[r2SCAN] MgZr₂ (I4/mmm): plasma frequency = 3.50 eV, rms Fermi velocity = 3.72 ×10⁵ m/s, resistivity times mean free path = 17.1 ×10⁻¹⁶ Ω m², lowest plasma frequency = 2.87 eV, highest plasma frequency = 3.78 eV, resistivity times mean free path along best axis = 14.3 ×10⁻¹⁶ Ω m²
[r2SCAN] LaNi12 (I4/mmm): plasma frequency = 3.46 eV, rms Fermi velocity = 2.29 ×10⁵ m/s, resistivity times mean free path = 14.4 ×10⁻¹⁶ Ω m², lowest plasma frequency = 3.29 eV, highest plasma frequency = 3.78 eV, resistivity times mean free path along best axis = 12.7 ×10⁻¹⁶ Ω m²
[r2SCAN] iron (Cmcm): plasma frequency = 7.18 eV, rms Fermi velocity = 5.64 ×10⁵ m/s, resistivity times mean free path = 6.65 ×10⁻¹⁶ Ω m², lowest plasma frequency = 7.02 eV, highest plasma frequency = 7.31 eV, resistivity times mean free path along best axis = 6.52 ×10⁻¹⁶ Ω m² [lab value: Fe (Im-3m): plasma energy = 4.1 eV]
[r2SCAN] SrNiZn (P6̄m2): plasma frequency = 4.77 eV, rms Fermi velocity = 6.43 ×10⁵ m/s, resistivity times mean free path = 14.5 ×10⁻¹⁶ Ω m², lowest plasma frequency = 3.69 eV, highest plasma frequency = 5.23 eV, resistivity times mean free path along best axis = 12.4 ×10⁻¹⁶ Ω m²
[r2SCAN] LiPdGa (P3̄m1): plasma frequency = 7.09 eV, rms Fermi velocity = 9.73 ×10⁵ m/s, resistivity times mean free path = 9.73 ×10⁻¹⁶ Ω m², lowest plasma frequency = 6.81 eV, highest plasma frequency = 7.63 eV, resistivity times mean free path along best axis = 8.49 ×10⁻¹⁶ Ω m²
[r2SCAN] Ba₂LaCu₆ (P6/mmm): plasma frequency = 4.01 eV, rms Fermi velocity = 4.71 ×10⁵ m/s, resistivity times mean free path = 15.8 ×10⁻¹⁶ Ω m², lowest plasma frequency = 3.50 eV, highest plasma frequency = 4.24 eV, resistivity times mean free path along best axis = 14.8 ×10⁻¹⁶ Ω m²
[r2SCAN] Ca₂MgIr₃Ga₄ (P4̄m2): plasma frequency = 3.95 eV, rms Fermi velocity = 5.07 ×10⁵ m/s, resistivity times mean free path = 16.5 ×10⁻¹⁶ Ω m², lowest plasma frequency = 2.92 eV, highest plasma frequency = 4.37 eV, resistivity times mean free path along best axis = 13.7 ×10⁻¹⁶ Ω m²
[r2SCAN+rVV10] SrGaBi₂ (P4/nmm): plasma frequency = 5.44 eV, rms Fermi velocity = 11.0 ×10⁵ m/s, resistivity times mean free path = 19.5 ×10⁻¹⁶ Ω m², lowest plasma frequency = 0.57 eV, highest plasma frequency = 6.65 eV, resistivity times mean free path along best axis = 13.0 ×10⁻¹⁶ Ω m²